Simulation summary

HSE06 on r2SCAN geometries run on amorphous ternary oxide containing indium and zinc in a mole ratio of 5 to 1, In atom (bonded to 5 O; to 6 O without the defect; 2.29 Å from the defect) at an O vacancy (charge +2; the missing O was bonded to 1 In and 2 Zn; nearest metals Zn at 2.0 Å, Zn at 2.1 Å, In at 2.3 Å, Zn at 3.2 Å and In at 3.6 Å) (remark: such values missed their lab check, which had only other elements; a learned potential made the glass) finished: C_Q (e²qQ/h) of ¹¹⁵In = 356 MHz
r2SCAN with semicore states run on amorphous In2O3 (a-In2O3), In atom (bonded to 6 O at 2.14 to 2.29 Å), quenched, defect-free, sample ID 7 (remark: such values missed their lab check, which had only other elements; a learned potential made the glass) finished: C_Q (e²qQ/h) of ¹¹⁵In = 206 MHz
r²SCAN run on amorphous In-Ga oxide (In:Ga = 2:1), In atom (bonded to 6 O; to 5 O without the defect; 2.58 Å from the defect) at interstitial H (charge +1; as a hydroxyl; nearest metals In at 2.6 Å, In at 2.6 Å, In at 2.8 Å, Ga at 2.8 Å and Ga at 3.0 Å) (remark: such values missed their lab check, which had only other elements; a learned potential made the glass) finished: C_Q (e²qQ/h) of ¹¹⁵In = -291 MHz, η_Q = 0.74
r2SCAN with semicore states run on amorphous InGaZnO_x (In/Ga/Zn molar ratio 2/3/1), In atom (bonded to 6 O at 2.11 to 2.29 Å), quenched, defect-free, sample ID 3 (remark: such values missed their lab check, which had only other elements; a learned potential made the glass) finished: C_Q (e²qQ/h) of ¹¹⁵In = -161 MHz
HSE06 on r2SCAN geometries run on amorphous In-Ga-Zn oxide (In:Ga:Zn = 10:1:1), In atom (bonded to 5 O; 3.57 Å from the defect) at an O vacancy (charge +2; the missing O was bonded to 2 In and 1 Zn; nearest metals In at 2.4 Å, Zn at 2.5 Å, In at 2.6 Å, In at 3.3 Å and In at 3.6 Å) (remark: such values missed their lab check, which had only other elements; a learned potential made the glass; the structure isn't a minimum in HSE06; includes a lasting rearrangement of the glass) finished: C_Q (e²qQ/h) of ¹¹⁵In = -261 MHz
LAK on r2SCAN geometries run on amorphous InGaZnO_x (In/Ga/Zn molar ratio 3/1/1), In atom (bonded to 6 O at 2.07 to 2.64 Å), quenched, defect-free, sample ID 8 (remark: such values missed their lab check, which had only other elements; a learned potential made the glass) finished: C_Q (e²qQ/h) of ¹¹⁵In = 212 MHz
HSE06 on r2SCAN geometries run on amorphous InGaZnO_x (In/Ga/Zn molar ratio 4/1/1), In atom (bonded to 5 O; 3.92 Å from the defect) at an O vacancy holding two H (charge +2; as one H on metal and a hydroxyl; the missing O was bonded to 3 In and 1 Zn; nearest metals In at 2.1 Å, In at 2.3 Å, Zn at 2.3 Å, In at 2.6 Å and Ga at 3.3 Å) (remark: such values missed their lab check, which had only other elements; a learned potential made the glass) finished: C_Q (e²qQ/h) of ¹¹⁵In = -111 MHz
r2SCAN with semicore states run on amorphous ternary oxide containing indium and gallium in a mole ratio of 1 to 1, In atom (bonded to 6 O at 2.17 to 2.30 Å), quenched, defect-free, sample ID 8 (remark: such values missed their lab check, which had only other elements; a learned potential made the glass) finished: C_Q (e²qQ/h) of ¹¹⁵In = -214 MHz
r2SCAN with semicore states run on amorphous ternary oxide containing indium and zinc in a mole ratio of 2 to 1, In atom (bonded to 6 O at 2.12 to 2.37 Å), quenched, defect-free, sample ID 4 (remark: such values missed their lab check, which had only other elements; a learned potential made the glass) finished: C_Q (e²qQ/h) of ¹¹⁵In = 260 MHz
r²SCAN run on amorphous InGaZnO_x (In/Ga/Zn molar ratio 2/1/3), In atom (bonded to 6 O; 2.66 Å from the defect) at interstitial H (charge +1; as a hydroxyl; nearest metals Zn at 2.4 Å, Zn at 2.4 Å, In at 2.5 Å, In at 2.6 Å and In at 2.7 Å) (remark: such values missed their lab check, which had only other elements; a learned potential made the glass) finished: C_Q (e²qQ/h) of ¹¹⁵In = -149 MHz, η_Q = 0.88
r²SCAN run on amorphous InGaZnO_x (In/Ga/Zn molar ratio 3/2/1), In atom (bonded to 6 O; to 5 O without the defect; 2.75 Å from the defect) at interstitial H (charge -1; as a hydroxyl; nearest metals Ga at 2.5 Å, Ga at 2.6 Å, Ga at 2.6 Å, In at 2.8 Å and In at 2.8 Å) (remark: such values missed their lab check, which had only other elements; a learned potential made the glass; it may ionize in a larger cell; metals trap two of the electrons, and in HSE06 such forms are almost never as stable as charge +1; includes a lasting rearrangement of the glass) finished: C_Q (e²qQ/h) of ¹¹⁵In = 184 MHz, η_Q = 0.34
HSE06 on r2SCAN geometries run on amorphous ternary oxide containing indium and zinc in a mole ratio of 1 to 2, In atom (bonded to 5 O; 3.49 Å from the defect) at an O vacancy holding one H (charge -1; as H on metal; the missing O was bonded to 2 In and 2 Zn; nearest metals Zn at 1.9 Å, In at 2.1 Å, Zn at 2.4 Å, In at 2.5 Å and Zn at 2.9 Å) (remark: such values missed their lab check, which had only other elements; a learned potential made the glass; it may ionize in a larger cell; metals trap two of the electrons, and in HSE06 such forms are almost never as stable as charge +1; includes a lasting rearrangement of the glass) finished: C_Q (e²qQ/h) of ¹¹⁵In = -246 MHz
HSE06 on r2SCAN geometries run on amorphous InGaZnO_x (In/Ga/Zn molar ratio 1/3/2), In atom (neighbours O at 2.09, 2.12, 2.14 and 2.22 Å; H at 1.79 Å; nearest metal Zn at 3.03 Å; 1.79 Å from the defect) at an O vacancy with one H 2.5 Å away (charge -1; as H on metal; the missing O was bonded to 2 In, 1 Ga and 1 Zn; the metals nearest to the vacant site are In at 1.8 Å, In at 1.9 Å, Ga at 2.3 Å, Zn at 2.5 Å and Zn at 3.7 Å) (remark: such values missed their lab check, which had only other elements; a learned potential made the glass; metals trap two of the electrons, and in HSE06 such forms are almost never as stable as charge +1) finished: C_Q (e²qQ/h) of ¹¹⁵In = -109 MHz, η_Q = 0.64
HSE06 on r2SCAN geometries run on amorphous ternary oxide containing indium and gallium in a mole ratio of 3 to 1, In atom (bonded to 5 O and 1 H; to 5 O without the defect; 2.09 Å from the defect) at an O vacancy with one H 2.6 Å away (charge -1; as H on metal; the missing O was bonded to 3 In; the metals nearest to the vacant site are In at 1.6 Å, In at 2.2 Å, In at 2.5 Å, In at 2.8 Å and Ga at 3.0 Å) (remark: such values missed their lab check, which had only other elements; a learned potential made the glass; it may ionize in a larger cell; metals trap two of the electrons, and in HSE06 such forms are almost never as stable as charge +1) finished: C_Q (e²qQ/h) of ¹¹⁵In = 213 MHz
LAK on r2SCAN geometries run on amorphous InGaZnO_x (In/Ga/Zn molar ratio 1/4/1), In atom (bonded to 5 O; 3.91 Å from the defect) at an O vacancy holding one H (charge +1; as H on metal; the missing O was bonded to 3 Ga; nearest metals Ga at 1.8 Å, Ga at 2.0 Å, Ga at 2.5 Å, Ga at 3.4 Å and In at 3.6 Å) (remark: such values missed their lab check, which had only other elements; a learned potential made the glass) finished: C_Q (e²qQ/h) of ¹¹⁵In = 129 MHz
r²SCAN run on amorphous InGaZnO4 (a-InGaZnO4), In atom (bonded to 5 O and 1 H; to 5 O without the defect; 2.24 Å from the defect) at an O vacancy with one H 4.1 Å away (charge -1; as H on metal; the missing O was bonded to 2 Ga and 1 Zn; the metals nearest to the vacant site are In at 2.0 Å, In at 2.1 Å, In at 2.4 Å, Ga at 2.8 Å and Ga at 3.5 Å) (remark: such values missed their lab check, which had only other elements; a learned potential made the glass; it may ionize in a larger cell; metals trap two of the electrons, and in HSE06 such forms are almost never as stable as charge +1) finished: C_Q (e²qQ/h) of ¹¹⁵In = -169 MHz, η_Q = 0.51
r2SCAN with semicore states run on amorphous In-Zn oxide (In:Zn = 1:1), In atom (bonded to 5 O at 2.07 to 2.20 Å), defect-free, quenched sample 5 (remark: such values missed their lab check, which had only other elements; a learned potential made the glass) finished: C_Q (e²qQ/h) of ¹¹⁵In = -91 MHz
HSE06 on r2SCAN geometries run on amorphous InGaZnO_x (In/Ga/Zn molar ratio 1/2/1), In atom (bonded to 4 O and 1 H; to 5 O without the defect; 2.00 Å from the defect) at an O vacancy holding one H (charge -1; as H on metal; the missing O was bonded to 1 In, 1 Ga and 1 Zn; nearest metals Ga at 1.6 Å, Zn at 1.7 Å, In at 2.5 Å, Zn at 3.2 Å and Ga at 3.2 Å) (remark: such values missed their lab check, which had only other elements; a learned potential made the glass; metals trap two of the electrons, and in HSE06 such forms are almost never as stable as charge +1; the sign means little, as η is near 1) finished: C_Q (e²qQ/h) of ¹¹⁵In = -201 MHz
LAK on r2SCAN geometries run on amorphous In-Zn oxide (In:Zn = 1:3), In atom (bonded to 4 O; 3.71 Å from the defect) at interstitial H (charge -1; as H on metal; nearest metals Zn at 1.6 Å, Zn at 1.7 Å, Zn at 2.8 Å, Zn at 3.1 Å and Zn at 3.2 Å) (remark: such values missed their lab check, which had only other elements; a learned potential made the glass; usually not the lowest form at this charge; includes a lasting rearrangement of the glass) finished: C_Q (e²qQ/h) of ¹¹⁵In = 228 MHz
LAK on r2SCAN geometries run on amorphous InGaZnO_x (In/Ga/Zn molar ratio 5/1/6), In atom (with a share of the trapped electrons; neighbours O at 2.10, 2.10 and 2.19 Å; nearest metal In at 3.02 Å; 1.81 Å from the defect) at an O vacancy (charge 0; the missing O was bonded to 2 In and 2 Zn; nearest metals In at 1.8 Å, In at 1.9 Å, Zn at 2.0 Å, Zn at 2.6 Å and Ga at 3.7 Å) (remark: such values missed their lab check, which had only other elements; a learned potential made the glass) finished: C_Q (e²qQ/h) of ¹¹⁵In = -297 MHz, η_Q = 0.41
HSE06 on r2SCAN geometries run on amorphous ternary oxide containing indium and gallium in a mole ratio of 1 to 2, In atom (with a share of the trapped electrons; neighbours O at 2.14, 2.15, 2.18 and 2.32 Å; nearest metal Ga at 2.68 Å; 4.67 Å from the defect) at an O vacancy holding one H (charge -1; as H on metal; the missing O was bonded to 3 Ga; nearest metals Ga at 2.0 Å, Ga at 2.0 Å, Ga at 2.6 Å, In at 3.2 Å and Ga at 3.3 Å) (remark: such values missed their lab check, which had only other elements; a learned potential made the glass; metals trap two of the electrons, and in HSE06 such forms are almost never as stable as charge +1) finished: C_Q (e²qQ/h) of ¹¹⁵In = 409 MHz, η_Q = 0.49
HSE06 on r2SCAN geometries run on amorphous In-Ga-Zn oxide (In:Ga:Zn = 1:1:2), In atom (bonded to 6 O; 3.05 Å from the defect) at interstitial H (charge -1; as a hydroxyl; nearest metals Zn at 2.2 Å, In at 2.4 Å, Zn at 2.4 Å, Zn at 2.7 Å and Zn at 3.0 Å) (remark: such values missed their lab check, which had only other elements; a learned potential made the glass; it may ionize in a larger cell; metals trap two of the electrons, and in HSE06 such forms are almost never as stable as charge +1) finished: C_Q (e²qQ/h) of ¹¹⁵In = 152 MHz
LAK on r2SCAN geometries run on amorphous InGaZnO_x (In/Ga/Zn molar ratio 2/1/1), In atom (bonded to 6 O; 3.15 Å from the defect) at interstitial H (charge -1; as H on metal; nearest metals In at 1.8 Å, In at 1.9 Å, Zn at 2.7 Å, Zn at 3.0 Å and In at 3.2 Å) (remark: such values missed their lab check, which had only other elements; a learned potential made the glass; usually not the lowest form at this charge) finished: C_Q (e²qQ/h) of ¹¹⁵In = -165 MHz
r²SCAN run on amorphous In-Ga oxide (In:Ga = 1:5), In atom (bonded to 6 O; to 5 O without the defect; 3.74 Å from the defect) at an O vacancy holding one H (charge +1; as H on metal; the missing O was bonded to 3 Ga; nearest metals Ga at 1.5 Å, Ga at 1.9 Å, Ga at 3.4 Å, Ga at 3.6 Å and Ga at 3.6 Å) (remark: such values missed their lab check, which had only other elements; a learned potential made the glass; includes a lasting rearrangement of the glass) finished: C_Q (e²qQ/h) of ¹¹⁵In = 200 MHz, η_Q = 0.76